In2Ga3Al2P7 in R3m, rhombohedral | TPSSh | theoretical width of the largest electronic gap close to EF 1.771 eV | theoretical occupied-unoccupied gap 1.771 eV